First-principles data

InFe3O6 in No. 146, biaxial ε_∥ = -1.5%, (0001) plane by LDA => magnetic moment per atom 0.5 μ_B/atom
Re2O4Cl5 in P1, -0.75% biaxial strain in the (001) plane by HSE06@PBE => magnetic moment per atom 0.1 μ_B/atom